an O vacancy near the interface of orthorhombic Hf0.5Zr0.5O2(100) on amorphous Al2O3, 5.1 Å into the amorphous Al2O3 from interface 2, at a site bonded to 3 Al by HISS (remark: one site in one model; a metastable level in HSE06; the same calculation in HSE06 missed its lab check) -> thermodynamic transition level (+1/0) with respect to the valence band maximum of orthorhombic Hf0.5Zr0.5O2 3.94 eV